With r2SCAN on r2SCAN+rVV10 geometries, we obtain for the reaction Si-N + HF → Si-F + H-N of one molecule with one Si-N bond in amorphous hydrogenated silicon carbonitride (a-SiCN:H) containing 39 at.% hydrogen (Si₃₆N₂₂C₂₈H₅₄ model) (at one 1.77 Å bond picked for a low transition state, with the attacked Si bonded to 1 H and 3 N, and the leaving N to 1 H and 2 Si at angles of 114° and 126° to the bond) (remark: not checked against measurements; the glass is a bond-switching model) an energy of the unreacted molecule adjacent to the bond vs. the isolated molecule and guest-free glass of -0.61 eV.